Computed values

A Lu atom occupying a Sn lattice site (10-fold site) in Pt$_2$Sn$_3$ (P6$_3$/mmc) (16.7% Lu-doped) was studied in HSE06, where its DOS within ~0.4 eV of E$_F$ equals 0.230 states/eV per atom.

Within HISS, TaNb4Mo5 (P4/mmm) is found to have a calculated energy band gap of 0.00 eV.

Within r2SCAN+rVV10+SOC, Pd$_8$Au$_3$ (C2/m) is found to have a DOS within ~0.4 eV of E$_F$ of 1.336 states/eV per atom.

Within HISS, neutral antisite Sc on the Sr sublattice in SrSc$_2$In$_3$ (P4/mmm) (supercell size: 24 atoms) is found to have a DOS within ~0.4 eV of E$_F$ of 0.506 states/eV per atom.